| formula | space group | system | theory | remark | energy relative to the CuPt type structure [meV/atom] |
|---|---|---|---|---|---|
| L10 iron palladium | - | - | SevenNet-0 (machine-learned potential) | - | -5.73 |
| NiCu | P-6m2 | - | PBEsol | - | 15.27 |
| hexagonal RuRh | P-6m2 | - | LDA | doubtful: it includes the strain energy of another functional's geometry | -26.84 |
| L10 NiPt | - | - | PBE | doubtful: it includes the strain energy of another functional's geometry | -37.96 |
| B2 CoFe | - | - | EAM (force field) | - | -30.49 |
| B2 MgSc | Pm-3m | CsCl-type starting geometry | LDA | doubtful: it includes the strain energy of another functional's geometry | -60.63 |
| B11 TiCu | - | - | PBEsol | doubtful: it includes the strain energy of another functional's geometry | -255.9 |
| hexagonal TiIn | P-6m2 | - | PBEsol | doubtful: it includes the strain energy of another functional's geometry | -15.27 |
| AuAg | Pm-3m | - | WC | doubtful: it includes the strain energy of another functional's geometry | 42.39 |
| tetrataenite (FeNi) | - | - | MACE-MPA-0 (machine-learned potential) | - | -67.17 |
| cubic TaCu | Pm-3m | CsCl-type starting geometry | PET-OMat-S (machine-learned potential) | - | -71.10 |
| orthorhombic HfNb | Cmmm | - | PW91 | doubtful: it includes the strain energy of another functional's geometry | -95.67 |